{"formula": "Cu2Sb", "sg": "P4/nmm", "xc": "PBE", "a-axis lattice constant [Å]": 4.025, "cell length c [Å]": 6.144, "density [g/cc]": 8.305, "average nearest-neighbor distance [Å]": 2.613, "minimum interatomic distance [Å]": 2.586, "measured": "a = 4 Å (tP6), density = 8.339 g/cm³"}
{"formula": "rhombohedral NiO", "sg": "R-3m", "case": "F_{O}, substitution level 1/14", "xc": "PBEsol", "a-axis lattice constant [Å]": 2.935, "cell length c [Å]": 7.118, "average distance from the impurity site to the 6 nearest atoms [Å]": 2.158, "volumetric strain based on volume per atom [%]": 1.264}
{"formula": "monoclinic Sb6SeTe8", "sg": "Cm", "case": "As_{Te} (site 5 of 5), 4.17% As doping", "xc": "r²SCAN+D3(BJ)", "a-axis lattice constant [Å]": 7.343, "lattice parameter b [Å]": 12.63, "cell length c [Å]": 10.51, "average distance from the impurity site to the 6 nearest atoms [Å]": 2.964, "volumetric strain based on volume per atom [%]": -1.681}
{"formula": "thortveitite-type In2Ge2O7", "case": "Sb_{Ge}, substitution level 1/6", "xc": "PBEsol", "a-axis lattice constant [Å]": 6.599, "lattice parameter b [Å]": 8.957, "cell length c [Å]": 5.038, "average distance from the impurity site to the 4 nearest atoms [Å]": 1.933, "volumetric strain based on volume per atom [%]": 2.467}
{"formula": "SnSi3", "sg": "P3m1", "xc": "r2SCAN", "a-axis lattice constant [Å]": 4.027, "cell length c [Å]": 6.683}
{"formula": "TiGeSi", "sg": "F222", "xc": "PBE", "a-axis lattice constant [Å]": 4.935, "lattice parameter b [Å]": 8.471, "cell length c [Å]": 8.700, "density [g/cc]": 5.428, "average nearest-neighbor distance [Å]": 2.596, "minimum interatomic distance [Å]": 2.594}
{"formula": "CdHgSeTe", "sg": "Pmm2", "case": "Cl substituting for Te, 25% Cl", "xc": "PBE", "a-axis lattice constant [Å]": 4.528, "lattice parameter b [Å]": 4.584, "cell length c [Å]": 6.553, "average distance from the impurity site to the 4 nearest atoms [Å]": 3.088, "volumetric strain based on volume per atom [%]": 1.855}
{"formula": "hexagonal HfC", "sg": "P63/mmc", "xc": "PBE", "a-axis lattice constant [Å]": 3.860, "cell length c [Å]": 4.645}
{"formula": "Ba2AlTaO6", "sg": "P4/mmm", "case": "Zn substituting for Al, 1 in 4", "xc": "PBEsol", "a-axis lattice constant [Å]": 4.007, "cell length c [Å]": 8.155, "average distance from the impurity site to the 6 nearest atoms [Å]": 2.163, "volumetric strain based on volume per atom [%]": 2.034}
{"formula": "tetragonal BaCoNiAs2", "sg": "I-4m2", "xc": "PBEsol", "a-axis lattice constant [Å]": 3.945, "cell length c [Å]": 12.32, "density [g/cc]": 7.011, "average nearest-neighbor distance [Å]": 2.528, "minimum interatomic distance [Å]": 2.322}
{"formula": "GaN", "xc": "PBEsol", "a-axis lattice constant [Å]": 3.183, "cell length c [Å]": 5.186, "density [g/cc]": 6.109, "average nearest-neighbor distance [Å]": 1.946, "minimum interatomic distance [Å]": 1.946, "measured": "a = 3.189, c = 5.186 Å (wurtzite, single crystal, 5e+19 carriers per cm³, 298 K, high-pressure grown platelets), density = 6.1 g/cm³ (hexagonal, 293 K)"}
{"formula": "tetragonal SrHfO3", "case": "Ba_{Sr}, substitution level 1/8", "xc": "PBE", "a-axis lattice constant [Å]": 5.809, "cell length c [Å]": 8.359, "average distance from the impurity site to the 8 nearest atoms [Å]": 2.844, "volumetric strain based on volume per atom [%]": 0.810}